Formula; Symmetry; System; Theory; Result
Gd₂SiO₅; No. 14; -; r2SCAN; mean atomic volume 13 Å3/atom
AuSnAs (110) surface; No. 5; As termination above Au and, on the other side, Sn termination above Au; r2SCAN+rVV10; "mean E_surf 0.88 J/m2; mean surface stress (f_xx + f_yy)/2 (tension positive) 0.2 N/m"